Simulation summary

| Crystal | Space group | Theory | B [GPa] | lab value |
|---|---|---|---|---|
| CaSbO₃ | R3, No. 146 | r2SCAN | 103 | - |
| Cu2Al2SeS3 | C2 | r2SCAN | 83.8 | - |
| La2Si3O9 | P63/m | r2SCAN | 59.8 | - |
| Ti₇P₄ | C2/m, No. 12 | r2SCAN | 159 | - |
| VNbO₅ | Pnma, No. 62 | r2SCAN | 115 | - |
| PtBa₅As₂O | Cmc2₁, No. 36 | r2SCAN+rVV10 | 28.8 | - |
| alpha-CaSiN₂ | - | r2SCAN | 142 | - |
| Mg₅La₄ | I4/mmm, No. 139 | r2SCAN | 28.7 | - |
| Ta₂Bi₂SrO₉ | Aea2, No. 41 | r2SCAN | 68.5 | - |
| Al₂MgTe₂Se₂ | C2, No. 5 | r2SCAN+rVV10 | 36.1 | - |
| La(HCO2)3 | R3m | r2SCAN | 75.5 | - |
| IrInSc₂O₈ | Cmmm, No. 65 | r2SCAN | 176 | - |
| Sn₂K₂S₅ | C2/c, No. 15 | r2SCAN+rVV10 | 29.6 | - |
| Hf4AuC2S | P-6m2 | r2SCAN | 174 | - |
| In₅Tb₃S₁₂ | P2₁/m, No. 11 | r2SCAN | 63.2 | - |
| TaTiSr₂O₆ | P4/mmm, No. 123 | r2SCAN+U | 175 | - |
| AlScSr₂O₅ | Ima2, No. 46 | r2SCAN | 120 | - |
| Ga₂Au₂Se₃S | C2, No. 5 | r2SCAN | 31.3 | - |
| HfAg₂As₂O₆ | C2/m, No. 12 | r2SCAN | 35.6 | - |
| SrTi₄As₆O₂₄ | R-3, No. 148 | r2SCAN | 56.6 | - |
| V₂AgNaO₄F₄ | P2/c, No. 13 | r2SCAN | 58.5 | - |
| SnTi₄O₁₀ | P-1, No. 2 | r2SCAN | 195 | - |
| Ga₂La₅Sb | I4/mcm, No. 140 | r2SCAN | 46.4 | - |
| LuO₂H₂Br | P2₁/m, No. 11 | r2SCAN+rVV10 | 53.4 | - |
| BaAgB9O15 | R3c | r2SCAN | 58.4 | - |
| IrLa₃Ba | C2/m, No. 12 | r2SCAN | 20.3 | - |
| PdSr₆P | C2/m, No. 12 | r2SCAN+rVV10 | 16.6 | - |
| CuTlSe | P4/nmm, No. 129 | r2SCAN+rVV10 | 34.7 | - |
| Y2Te4O11 | C2/c | r2SCAN | 55.6 | - |
| HgS | P6₃/m, No. 176 | r2SCAN+rVV10 | 39.9 | HgS (cinnabar): bulk modulus 19.4 GPa (isothermal, powder XRD) |
| TiZnY₂O₆ | P2₁/c, No. 14 | r2SCAN | 184 | - |
| Zn₂SeO₃F₂ | Pnma, No. 62 | r2SCAN | 80.4 | - |